First-principles data

| Compound | System | Theory | Remark | Result |
|---|---|---|---|---|
| amorphous InGaZnO4 (cooled at 3 K/ps) | O atom (bonded to 1 In, 1 Ga and 1 Zn; 3.11 Å from the defect) at interstitial H (charge +1; as a hydroxyl; nearest metals Zn at 2.4 Å, In at 2.6 Å, In at 2.7 Å, Zn at 2.9 Å and Zn at 3.0 Å) | HSE06 on r²SCAN geometries | such values missed their lab check; a learned potential made the glass | ¹⁷O C_Q 4.32 MHz |
| elementary step Al(CH3CH(CH2)CH3)2Br* → Al(CH3CH(CH2)CH3)2* + Br* over the Al–Sc-terminated (111) surface of Al3Sc | - | harmonic transition-state theory on RPBE//rev-vdW-DF2 | no saddle, as the path falls straight to the products | log10(k_f/s⁻¹) at 200 °C 12.8; log10(k_f/s⁻¹) at 300 °C 12.8; log10(k_f/s⁻¹) at 400 °C 12.8; log10 of the site-normalized backward rate constant in s⁻¹ at unit coverages, 300 °C 10.1; log10 of the reaction probability per incident gas molecule at 300 °C -3.8 |
| insertion reaction TiCl4 + SiCl2 → Ti(SiCl3)Cl3 in the gas phase | - | ωB97X-D3(BJ) | - | Ti···Cl distance for the cleaved bond in the product 3.72 angstrom; residual Ti···Cl Mayer bond order in the product after cleavage of that bond 0.05; d(Ti–Si) of the new bond in the product 2.50 angstrom; Mayer bond order of the product's new titanium–silicon bond 0.92; d(Si–Cl) of the new bond in the product 2.03 angstrom; Mayer bond order of the product's new silicon–chlorine bond 1.22 |
| attack of OH⁻(aq) that breaks the Hf–O bond of HfF3-OSi(OH)3 (a cluster representing hafnium silicate) | 3 additional explicit water molecules, 1 M etchant, hydrolysis | ωB97M-V/SMD//B3LYP-D4 | this method missed its lab check; rough, as its top isn't a saddle; the metal has fewer neighbors than in many solids, so may react far more easily than its film; the metal may hold too few waters; ωB97M-V's barriers on metals are below measured ones; forms with a further bridge, which can be much lower, were left out | gas-phase electronic energy component of the Gibbs free energy of activation at 25 °C 54.8 kJ/mol; solvation part of ΔG_act (continuum model, T = 25 °C) 8.7 kJ/mol; ZPE contribution to ΔG‡ at 25 °C -6.0 kJ/mol; thermal enthalpy contribution to the Gibbs free energy of activation at 25 °C -0.3 kJ/mol; −TΔ‡S (25 °C) -0.5 kJ/mol |
| gaseous WF4(OH)⁻ | triplet, anion of: tetrafluoro(hydroxo)tungsten | ωB97M-V//ωB97X-D3(BJ) | the singlet is spin-contaminated, so the true gap may differ much; a ground state's spin is unsure | S–T gap E_singlet − E_triplet (without ZPVE) 0.17 eV |
| reaction 5/6 TaSi2(s) + Ta(CH3)3Cl2(g) → 7/6 SiC(s) + 11/6 TaC(s) + 1/2 SiCl4(g) + 9/2 H2(g) | - | rev-vdW-DF2 | this method missed its lab check, putting depositions too far uphill | electronic energy of reaction -1.32 eV; reaction free energy ΔG(T = 200 °C, p_i = 1 bar for each gas) -3.94 eV; reaction free energy ΔG(T = 300 °C, p_i = 1 bar for each gas) -4.31 eV; reaction free energy ΔG(T = 400 °C, p_i = 1 bar for each gas) -4.69 eV |
| a free-standing (110) film of 2 cation layers cut from tetragonal (P42/nmc) HfO2 | indexed on a 3.6 × 3.6 × 5.2 Å cell, bare, held to its symmetry | r²SCAN+rVV10 | not checked against measurements | ΔE_bulk of the parent phase relative to the m-phase (P21/c) 127.8 meV per cation |
| C2H6 adsorbate on the Co/Si-terminated CoSi2(110) facet | - | RPBE//rev-vdW-DF2 | the same calculation in rev-vdW-DF2 missed its lab check | surface binding energy of the adsorbate, E_b (negative if bound) 0.13 eV; formation energy (reference species: CH4(g), H2(g)) 0.96 eV |
| elementary step Rh(CH2CHCHCH2)* + O* → Rh(CH2CHCCH2)* + OH* on Rh(111) | - | harmonic transition-state theory on rev-vdW-DF2 | this method missed its lab check on barriers | log₁₀(k_1/s⁻¹), forward step, per site with θ = 1 for each adsorbed reactant, T = 200 °C 0.5; log₁₀(k_1/s⁻¹), forward step, per site with θ = 1 for each adsorbed reactant, T = 300 °C 2.7; log₁₀(k_1/s⁻¹), forward step, per site with θ = 1 for each adsorbed reactant, T = 400 °C 4.2; log10 of the site-normalized backward rate constant in s⁻¹ at unit coverages, 300 °C 3.5 |
| amorphous indium gallium zinc oxide with an atomic ratio of In:Ga:Zn = 3:1:1 | O atom (bonded to 1 In and 2 Ga; to 2 In and 2 Ga without the defect; 2.61 Å from the defect) at an O vacancy holding two H (charge +2; as one H on metal and a hydroxyl; the missing O was bonded to 1 In and 3 Zn; nearest metals In at 2.0 Å, Zn at 2.1 Å, Zn at 2.3 Å, Zn at 2.8 Å and Zn at 3.1 Å) | DFT (r2SCAN) | such values missed their lab check; a learned potential made the glass | ¹⁷O C_Q 3.92 MHz; asymmetry parameter η of the electric field gradient tensor 0.51 |
| a 2-atom Ni cluster on bare WC(0001), ending in W | lowest form found, unreacted with the surface | RPBE | the same calculation in r2SCAN+rVV10 missed its lab check | energy gain per atom on clustering of isolated adatoms (positive if clustering is favourable) 0.03 eV; detachment energy of one atom to an isolated adatom 0.07 eV; energy per atom relative to the bulk metal -0.01 eV; per-atom atomization energy of the supported cluster, to free atoms and the bare surface 4.14 eV |
| dissociative (e,2e) ionization of gas-phase S(OH) to OH⁺ and neutral S | - | PBE0-D3(BJ)//ωB97X-D3(BJ) | not checked against measurements | thermochemical threshold at 0 K 16.26 eV |
| CH4 adsorbate on the Co/Si-terminated CoSi(100) facet | - | rev-vdW-DF2 | this method missed its lab check | surface binding energy of the adsorbate, E_b (negative if bound) -0.22 eV |
| H transfer from adsorbed N2H4 to adsorbed acac, giving Hacac* + NH2NH*, on Ir(211) | Hacac: acetylacetone (enol), acac: acetylacetonate | r²SCAN+rVV10//rev-vdW-DF2 | the same calculation in rev-vdW-DF2 missed its lab check | E_TS − E_IS, with the reactants adsorbed separately as the initial state 1.26 eV |
| amorphous In-Ga-Zn oxide (In:Ga:Zn = 1:3:6) | O atom (neighbours Ga at 1.76 Å (which has 3 O), In at 2.08 Å (5 O), Zn at 2.11 Å (4 O); 3.23 Å from the defect) at an O vacancy (charge +2; the missing O was bonded to 2 Ga and 2 Zn; nearest metals Zn at 2.4 Å, Ga at 2.4 Å, Zn at 2.5 Å, Ga at 3.0 Å and Zn at 3.1 Å) | r²SCAN with half a core hole | such values missed their lab check; a learned potential made the glass | ΔE_onset (O K-edge XAS, relative to the same atom without the defect) -0.26 eV; shift in the center of gravity of the O K-edge absorption relative to the same atom without the defect -0.10 eV |
| amorphous In2O3 | In atom (bonded to 4 O; 3.98 Å from the defect) at an O vacancy holding two H (charge 0; as two H on metals; the missing O was bonded to 4 In; nearest metals In at 2.0 Å, In at 2.2 Å, In at 2.3 Å, In at 2.6 Å and In at 3.7 Å) | DFT (r2SCAN) | not checked against measurements; a learned potential made the glass; with the core hole its sign may differ | initial-state In 1s core-level binding energy shift relative to the In average in the defect-free film -0.23 eV; ΔE_B(In 1s, initial state) with respect to the same site in the defect-free cell 0.02 eV |